Crystal & Symmetry & Case & Functional & Calculated energy gap [eV] \\
\hline
MnIrCoPb & F-43m, cubic & on the lattice of MnIrCoGe & PBEsol+DMFT & 0.00 \\
AgCu5P & P4/mmm, tetragonal & - & vdW-DF2 & 0.00 \\